| Crystal | System | Theory | Remark | Vacuum work function [eV] |
|---|---|---|---|---|
| WMoS3Se | Sb dopant on a Se site in a sheet, 1 in 6 | DFT-HSE06 | doubtful: the cell isn't fully relaxed | 5.46 |
| Sc2Pt2Ga | thin film exposing the (100) face, about 8 Å thick (on the ordered crystal's own axes), with In for the outermost Ga | optPBE-vdW | - | 4.46 |